With HSE06@PBE, we obtain for tetragonal silicon disulfide (I-42d) (+1.6% biaxial strain in the (001) plane, other dimensions held) a computed minimum vertical band gap of 4.454 eV. Calculations on cobalt aluminide (P-6m2) with DFT (PBE) (remark: doubtful) yield an electronic density of states near the Fermi level (within about 0.2 eV) of 0.629 states/eV per atom.